Calculated properties

Q: What does vdW-DF-C09 give for GeN₈Si₄Zr (Pm)?
A: The conduction-band effective mass is 0.74 m_e.

Task: estimate the r²SCAN result for ordered Cs₂Sn₀.₅Ge₀.₅Cl₆ (R3̄m).
Answer: conduction-band effective mass 0.69 m_e

Q: What does rVV10 give for dicopper sulfate (Fddd)?
A: The conduction-band effective mass is 0.80 m_e.

Task: estimate the LDA result for a 2D sheet of hexagonal gallium monosulfide (4 layers).
Answer: conduction-band effective mass 0.49 m_e